First-principles data

When an O atom (neighbours Ga at 1.98 Å (which has 4 O), Zn at 2.01 Å (4 O), In at 2.09 Å (5 O), Zn at 2.22 Å (5 O); 2.31 Å from the defect) at an O vacancy holding one H (charge -1; as H on metal; the missing O was bonded to 2 In and 1 Ga; nearest metals In at 1.4 Å, In at 2.1 Å, Ga at 2.7 Å, Ga at 3.2 Å and Zn at 3.2 Å) in reduced-density amorphous InGaZnO4 (ρ = 5.53 g cm⁻³) is calculated with LAK on r²SCAN geometries (remark: such values missed their lab check; a learned potential made the glass; it may ionize in a larger cell; metals trap two of the electrons, and in HSE06 such forms are almost never as stable as charge +1; the sign means little, as η is near 1), the quadrupole coupling C_Q of ¹⁷O is 3.41 MHz and the field-gradient asymmetry η is 0.97.